Calculated properties

When AgPtTi in I4mm is calculated with HSE06, the lowest zone-center optical phonon frequency (negative if imaginary) is 129.2 cm^-1.
When InGaAsSb in Pmn21 is calculated with PBEsol, the cell volume per atom is 28.2 Å³/atom.
When AcKSe2 in R-3m (-3% biaxial strain parallel to (0001)) is calculated with r2SCAN, the theoretical min. direct gap is 2.929 eV.
We ran PET-OMAD-S (machine-learned potential) on SrAl4 in I4/mmm (remark: without LO-TO splitting) and found that its highest Γ-point phonon frequency is 361 cm^-1.
We ran PBEsol on AlFLi2O2 in P-3m1 and found that its modulus of rigidity (Hill average) is 90.10 GPa, its VRH Young's modulus is 217.7 GPa, its elastic modulus C11 is 326.1 GPa, its elastic modulus C12 is 75.15 GPa and its elastic modulus C13 is 32.68 GPa.
We ran PBEsol on AlAsB3Sb3 in Pmm2 and found that its ΔHf is 0.27 eV atom⁻¹.
We ran r2SCAN on AlC2Ta2Ti in P63/mmc (constrained to the TiMo2AlC2 lattice) and found that its average nearest-neighbor distance ⟨dNN⟩ is 2.235 Å and its ⟨d⟩ from the Ta site to its 3 NNs is 2.122 Å.
We ran HSE06+D3 on AlS in P63/mmc (at 1.5 GPa) and found that its lowest zone-center optical phonon frequency (negative if imaginary) is 28.25 cm^-1.